Calculated properties

According to DFT-HSE06, the Ca-La-Au-Ga compound CaLaAuGa (F-43m) has a theoretical band gap of 0.00 eV. According to HSE12s+SOC, the Zr-Zn-Pb compound ZrZnPb2 (P4/mmm) (external pressure of 1.5 GPa) has a theoretical band gap of 0.00 eV.